GaAs (F4̄3m), substitutional Au on the Ga site at the As core of the vacancy Frank partial, Burgers vector 1/3⟨111⟩, line along ⟨110⟩, fault plane (111), lowest core structure found, one defect per 16.0 Å of line by r²SCAN (remark: this method missed its lab check in Si; the clean core has a lower form, which was corrected for; the core shifts or is rebuilt, so it depends on the defects' spacing) => binding energy to the dislocation (positive if they attract, Fermi level at mid-gap, charge 0 at the core and -1 in the bulk) 1.81 eV, binding energy to the dislocation (positive if they attract, charge +1) 2.15 eV, binding energy to the dislocation (positive if they attract, charge 0) 2.02 eV, binding energy to the dislocation (positive if they attract, charge -1) 1.29 eV, binding energy to the dislocation (positive if they attract, charge -2) 1.08 eV